an N,N'-dimethylacetamidinate (Me-amd) adlayer on Co/Si-terminated CoSi(100) (1.56 nm² cell, Me-amd: N,N'-dimethylacetamidinate) was studied in RPBE//rev-vdW-DF2 (remark: not checked against measurements), where its ΔE_f per adsorbate at θ = 0.6 nm⁻² (ref. CH4(g), NH3(g), H2(g)) equals 4.34 eV, its ΔE_f per adsorbate at θ = 1.3 nm⁻² (ref. CH4(g), NH3(g), H2(g)) equals 4.46 eV, its ΔE_f per adsorbate at θ = 1.9 nm⁻² (ref. CH4(g), NH3(g), H2(g)) equals 4.52 eV, its ΔE_f per adsorbate at θ = 2.6 nm⁻² (ref. CH4(g), NH3(g), H2(g)) equals 4.62 eV, its ΔE_f per adsorbate at θ = 3.2 nm⁻² (ref. CH4(g), NH3(g), H2(g)) equals 5.15 eV and its ΔE_f per adsorbate at θ = 3.8 nm⁻² (ref. CH4(g), NH3(g), H2(g)) equals 5.47 eV.

the dissociative attachment process e + C2H3F → F⁻ + C2H3 in the gas phase (parent molecule: fluoroethylene) was studied in PBE0-D3(BJ)//ωB97X-D3(BJ) (remark: not checked against measurements), where its 0 K thermochemical threshold energy equals 2.02 eV.

Ir(cyclo[CCHCHCHCH]) adsorbed on Al/Ir-terminated IrAl(110) was studied in rev-vdW-DF2, where its net charge of the adsorbed species by Bader analysis equals -0.68 e, its adsorption-induced work function change at a coverage of one adsorbate per 1.02 nm² equals -1.15 eV and its largest harmonic frequency of the adsorbed species equals 3152 cm⁻¹.

Within HSE06-D3(BJ)//r²SCAN+rVV10, the ligand transfer F* + SiHCl(CH3)2 → H* + SiFCl(CH3)2, which hands H to the added Al atom (originally bonded to 5 F) on α-AlF3(01-12) with one added AlF3 unit (1.92 nm² cell) (remark: not checked against measurements) is found to have an adsorption energy of the unreacted molecule (negative = exothermic) of -1.03 eV, an overall reaction energy, separated reactants to separated products of 0.28 eV, a ΔE_rxn (separated reactants → adsorbed products, before desorption) of -1.00 eV and a desorption energy (E_des) of the gas-phase product of 1.28 eV.